With r2SCAN, we obtain for RbNdZnO3 [C2/m] a D_calc of 5.26 g/cm³ and a decomposition energy ΔEd (compound minus competing phases) of 82 meV/atom.
With r2SCAN+U, we obtain for CoCrCl4 [Fdd2] a D_calc of 3.22 g/cm³.